DFT results

Sc6AlB8O3 [P-3m1], (01-12) surface by r2SCAN meta-GGA => E_surf 2.26 J/m²
Li2Cd3SiTe3S3 [P1] by r2SCAN meta-GGA => bulk modulus B 35 GPa